{"formula": "O1 Zn1", "sg": "P6_3mc", "case": "wurtzite, (10-11)[-12-10] shear, all other stress components relaxed", "xc": "DFT (r2SCAN)", "length of the most stretched Zn–O bond at 29.8% shear strain [Å]": 2.013, "length of the most stretched Zn–O bond at 31.5% shear strain [Å]": 2.033}